Computed values

Compound  Symmetry  Case  Theory  Remark  Result
ferroelectric LiNbO3  R3c  (11-20) surface, 7.7 Å film  DFT-PBEsol  -  surface energy 1.2 J/m^2
CdHgZnTe₃  -  slab cut parallel to the (010) plane, thickness ≈ 9 Å, indexed as {100} in the underlying tetragonal cell, Se substituted for the outermost Te  RPBE  -  calculated minimum direct band gap 0.886 eV
omega-Zr  P6/mmm  -  rVV10  -  DOS near EF (about ±0.2 eV) 1.015 states/eV per atom; mean magnitude of the group velocity on the Fermi surface 3.242 10⁵ m/s
monoclinic W₂SSe₃  C2/m  2D sheet, number of layers: 1  rev-vdW-DF2  doubtful  E_vac − E_CBM 4.0 eV